According to HSE06-D3(BJ)//r2SCAN+rVV10 with a ωB97M-V cluster correction, the etch step (*O)3SiF + HF(g) + H2O(g) → (*O)2SiF2 + *OH + H2O(g) (HF breaking the Si-O back bond, with H2O as the proton's relay; biaxially strained by -4%) on SiO2(101) surface in the α-cristobalite phase with a silanol number of 4.9 OH/nm² (single silanols) (in-plane cell area of 1.50 nm²) (remark: r2SCAN+rVV10 missed its lab check on barriers) has an activation barrier relative to the adsorbed reactants of 1.47 eV, an E(TS) − E(separated reactants) of 0.32 eV and a ΔE‡_rev (adsorbed products → TS) of 0.42 eV. According to PBEsol ΔSCF on r2SCAN+rVV10 geometries, a surface Hf atom (bonded to 4 O, and to 5 C of the adsorbate; 0.7 Å below the adsorbate-free surface's top heavy atom) beside intact adsorbed Ru(EtCp)2 on bare monoclinic-phase HfO2 (001) substrate (0.95 nm⁻² coverage) (remark: its lab check passed, but had no case like this; the surface is metastable, as it has a lower form; partly dissociated, with a bond stretched by over 18%; a bond of the surface opens; less sure for a transition metal in a compound) has a Hf 4f7/2 relative binding energy (substrate line set to zero) of -0.21 eV.